When Sr3ZnTc2O9 (P-3m1) is calculated with HSE06, the computed minimum direct band gap is 1.40 eV.
When rhombohedral PbSnTe2 (R3m) is calculated with GW (G0W0@r2SCAN), the computed minimum direct band gap is 1.33 eV, the QP renormalization factor Z_VBM is 0.77 and the quasiparticle weight at the conduction band minimum is 0.78.
We ran HSE06 on monoclinic LiCeClF4 (C2/m) and found that its computed minimum direct band gap is 2.47 eV, its computed fundamental gap including spin–orbit effects is 2.35 eV and its computed spin-orbit-corrected direct band-gap energy is 2.37 eV.
We ran HSE06 on rhombohedral La2MgSnO6 (R-3) and found that its computed minimum direct band gap is 6.10 eV, its computed fundamental gap including spin–orbit effects is 5.99 eV and its computed spin-orbit-corrected direct band-gap energy is 6.09 eV.
We ran HSE06 on C17H10Br2F2N6 (P21/m) and found that its computed minimum direct band gap is 3.60 eV and its computed fundamental gap including spin–orbit effects is 3.56 eV.
We ran HSE06 on trigonal Rb3Zn2NiF9 (P-3m1) and found that its computed minimum direct band gap is 6.36 eV.
When tetragonal RbCeCu2F8 (I422) is calculated with r2SCAN+U, the computed minimum direct band gap is 0.15 eV.
We ran HSE06 on trigonal PI3 (P-31m) and found that its computed minimum direct band gap is 2.33 eV, its computed fundamental gap including spin–orbit effects is 2.01 eV and its computed spin-orbit-corrected direct band-gap energy is 2.09 eV.
We ran HSE06 on Zn2MnWO6 (R3) and found that its computed minimum direct band gap is 3.13 eV and its computed fundamental gap including spin–orbit effects is 3.05 eV.
When Co2CrO5 (C2/c) is calculated with HSE06, the computed minimum direct band gap is 1.53 eV.
We ran HSE06 on tetragonal Li2BaGeTe4 (I-42m) and found that its computed minimum direct band gap is 0.87 eV, its computed fundamental gap including spin–orbit effects is 0.88 eV and its computed spin-orbit-corrected direct band-gap energy is 0.88 eV.
When Sr2Cu2ZrSe5 (C2/m) is calculated with HSE06, the computed minimum direct band gap is 0.88 eV, the computed fundamental gap including spin–orbit effects is 0.56 eV and the computed spin-orbit-corrected direct band-gap energy is 0.80 eV.
When monoclinic AmS2 (P21/c) is calculated with HSE06, the computed minimum direct band gap is 0.68 eV.
When monoclinic CsSn3Br7 (C2/m) is calculated with r2SCAN+rVV10, the computed minimum direct band gap is 2.21 eV and the computed fundamental gap including spin–orbit effects is 2.04 eV.
We ran HSE06 on monoclinic BaZnMoF7 (P21/c) and found that its computed minimum direct band gap is 4.53 eV.
When tetragonal CsTlSe (P4/nmm) is calculated with HSE06, the computed minimum direct band gap is 1.51 eV, the computed fundamental gap including spin–orbit effects is 1.48 eV and the computed spin-orbit-corrected direct band-gap energy is 1.48 eV.